First-principles data

When a (110) slab of Cd₂BeO₃ in #36 (t_film = 10.0 Å) is calculated with HSE12, the computed direct band gap is 2.308 eV.

We ran LDA on a (100) slab of Ga₃P₂As in #12 (t_film = 11.8 Å) and found that its computed direct band gap is 0.846 eV.

When Al₄InSb₅ in #82 is calculated with HISS+SOC, the computed direct band gap is 2.069 eV.

When hexagonal diamond silicon is calculated with PBEsol, the computed direct band gap is 0.967 eV. In the lab, Si (Fd-3m) shows a smallest direct gap of 3.5 eV (approximate value).